Simulation summary

| Compound | Space group | System | Method | Result |
|---|---|---|---|---|
| KBaCu2Sb2 | Pnnm | - | r2SCAN+rVV10 | bulk modulus B 45 GPa |
| AgKSe2 | P4/mbm | - | HSE06 hybrid DFT | computed energy gap 1.09 eV |
| ScBa4O4 | I4/m | - | DFT (PBEsol) | average volume per atom 20.7 Å3/atom |
| WSn3O6 | P21/m | - | r2SCAN meta-GGA | magnetization M 0.00 μ_B/atom |
| Li7NbO6 | R3 | - | Boltzmann equation in the hybrid HSE06 | coherence fraction κC/κL at room temperature (HSE06, BTE) 24.31 %; lattice thermal conductivity anisotropy ratio κ_max/κ_min at room temperature (BTE, HSE06) 1.38; HSE06 lattice thermal conductivity along the least conductive direction at room temperature 3.10 W m⁻¹ K⁻¹; phonon ⟨Γ/ω⟩ at room temperature (HSE06, BTE) 5.34 %; average lattice thermal conductivity at room temperature from the Boltzmann transport equation (HSE06) 3.44 W m⁻¹ K⁻¹ |
| AlInLi2 | Pmma | - | r2SCAN, from the optical spectrum | Drude plasma energy ħω_p 2.51 eV |
| Al4Pt2Li | R-3m | wavelength: 800, thickness: 10 | DFT (PBEsol) | minimum principal-axis plasma energy ħω_p,min 7.21 eV; intermediate-to-maximum principal plasma frequency ratio 1; width of the transparency window above the lowest plasmon 0.00 eV; reflectivity R(λ = 800 nm) 91 %; −ε′/ε″ (800 nm) 4.24; CIE 1976 lightness (L*) 83 |
| PtMnO4 | P21/c | - | r2SCAN+U | modulus of elasticity in shear 76 GPa; Young's modulus of elasticity 190 GPa |
| ThMn3CoP12 | R-3 | - | r2SCAN meta-GGA | bulk modulus B 155 GPa |
| IrPTe | Pca21 | - | Slack's formula on r2SCAN's elastic constants | Slack-model lattice thermal conductivity κL at room temperature 22.3 W m⁻¹ K⁻¹ |
| In5Tl6AuCs8 | R-3c | element: Au | r2SCAN+rVV10, harmonic | lowest zone-center optical phonon frequency from r2SCAN (imaginary modes shown as negative) 18 cm-1; frequency of the top phonon branch at Γ at the r2SCAN level, ignoring LO-TO splitting 141 cm-1; softest unstable phonon frequency calculated with the r2SCAN functional (negative, or 0 if there is none) 0 cm-1; highest lattice vibrational frequency from the r2SCAN meta-GGA 141 cm-1; centre of gravity of the r²SCAN vibrational density of states 59 cm-1; band-edge frequency ratio f_upper/f_lower of the first phononic bandgap calculated with r2SCAN (1 if no gap exists) 1.12 |
| Sc2NbN3 | I4/mmm | - | r2SCAN meta-GGA | average volume per atom 11.0 Å3/atom |
| AgTe3 | R-3m | - | r2SCAN meta-GGA | formation enthalpy 0.06 eV/atom |
| MoSi2N4 | P63/mmc | - | r2SCAN+rVV10 | magnetization M 0.00 μ_B/atom |
| VHgAg3O4 | P1 | start: r²SCAN, carriers: holes | G0W0@r2SCAN | hole mass mh at the G_0W_0 level (min. over directions) 0.55 m0; mh* (G0W0, heaviest direction) 1.38 m0; assured hole density-of-states effective mass (G0W0) 1.02 m0; G₀W₀ valence-band complexity factor 1.3; assured hole Fermi-surface complexity factor Nv*K* at the G₀W₀ level 1.3 |
| CrV2SiO10 | P-4 | temperature: 300 | Boltzmann equation in PET-MAD, on a structure that the potential relaxed and DFT didn't | κC/(κP + κC) at room temperature (phonon BTE, ML potential) 8.18 %; fractional four-phonon scattering rate Γ4/Γ_tot of heat-carrying phonons at room temperature from the Boltzmann transport equation (BTE) using an ML interatomic potential 11.9 %; phonon mean free path at which the normalized cumulative κL reaches 0.5 (BTE with an MLFF, T = 300 K) 23.7 nm; MLIP lattice thermal conductivity in the a direction at room temperature from the phonon BTE 6.26 W m⁻¹ K⁻¹; κph,b (300 K, MLIP + BTE) 6.26 W m⁻¹ K⁻¹; c-axis phonon thermal conductivity κph at room temperature (Boltzmann transport equation, MLFF) 1.85 W m⁻¹ K⁻¹ |